[CCSD(T)//ωB97X-D3(BJ)] process Ru(O)H(g) + e⁻ → RuH(g) + O⁺(g) + 2e⁻ (remark: not checked against measurements; some of this molecule's thresholds have a large triples correction): thermodynamic threshold (T = 0 K) = 18.49 eV